DFT results

- bare Ru(0001) surface, reaction Ta(NtBu)(NMe2)3 → C10H26N4Ta* + H* (by C-H scission; Ta(NtBu)(NMe2)3 = (tert-butylimido)tris(dimethylamido)tantalum) at a full inhibitor layer of aniline (bound by aniline → C6H6N* + ½ H2; 1.9 per nm²), A = 1.57 nm², P = 10 Pa: transition-state theory on rev-vdW-DF2//r2SCAN+rVV10 (remark: not checked against measurements; assumes that the H is carried off; with estimated vibrations) log10 of the site-normalized net reaction rate in s⁻¹ at 150 °C, with competing channels neglected -3.0, log10 of the site-normalized net reaction rate in s⁻¹ at 250 °C, with competing channels neglected -3.8, log10 of the site-normalized net reaction rate in s⁻¹ at 350 °C, with competing channels neglected -4.3
- a-SiO2 (4.1 OH/nm²), reaction OH* + APTES → C9H22NO3Si* + H2O (APTES = (3-aminopropyl)triethoxysilane), A = 1.45 nm², P = 10 Pa: transition-state theory on ωB97M-V//r2SCAN+rVV10 (remark: r2SCAN+rVV10 missed its lab check on sticking probabilities; a lower path may exist; one patch of a glass that a learned potential made; the slab has a lower form; with estimated vibrations) log10 of the site-normalized net reaction rate in s⁻¹ at 150 °C, with competing channels neglected -7.0, log10 of the site-normalized net reaction rate in s⁻¹ at 250 °C, with competing channels neglected -4.6, log10 of the site-normalized net reaction rate in s⁻¹ at 350 °C, with competing channels neglected -4.6, log10 of the site-normalized net reaction rate in s⁻¹ at 450 °C, with competing channels neglected -4.6
- bare W(110) surface, reaction HfCpCl3 → C5H4Cl3Hf* + H* (by C-H scission; HfCpCl3 = trichloro(cyclopentadienyl)hafnium) at a full inhibitor layer of bis(dimethylamino)dimethylsilane (bound by SiMe2(NMe2)2 → SiC4H12N* + C2H6N*; 1.3 per nm²), A = 1.48 nm², P = 10 Pa: transition-state theory on rev-vdW-DF2//r2SCAN+rVV10 (remark: not checked against measurements; assumes that the H is carried off; the inhibitors move aside, over an unknown barrier; with estimated vibrations) log10 of the site-normalized net reaction rate in s⁻¹ at 150 °C, with competing channels neglected -14.3, log10 of the site-normalized net reaction rate in s⁻¹ at 250 °C, with competing channels neglected -11.9, log10 of the site-normalized net reaction rate in s⁻¹ at 350 °C, with competing channels neglected -10.2
- a-Si3N4 surface bearing 4.3 NH2 groups and 4.3 NH groups per nm², reaction Mo(CO)6 → Mo(CO)5* + CO at a full inhibitor layer of 1,2,4-triazole (bound by triazole + NH2* → C2H2N3* + NH3; 3.4 per nm²), A = 1.16 nm², P = 10 Pa: transition-state theory on ωB97M-V//r2SCAN+rVV10 (remark: not checked against measurements; its edge-sharing tetrahedra may be unusually reactive; one patch of a glass that a learned potential made; the slab has a lower form; with estimated vibrations) log10 of the site-normalized net reaction rate in s⁻¹ at 150 °C, with competing channels neglected -11.1, log10 of the site-normalized net reaction rate in s⁻¹ at 250 °C, with competing channels neglected -9.0, log10 of the site-normalized net reaction rate in s⁻¹ at 350 °C, with competing channels neglected -7.6